Ziman's formula (on r²SCAN's electron-phonon coupling, with PBEsol's spin-orbit correction) gives NiIrP (space group Pnma) (spin-orbit: if heavy) a d ln ρe-ph/dT at room temperature (r2SCAN, SOC-corrected where applicable) of 0.364 % per K.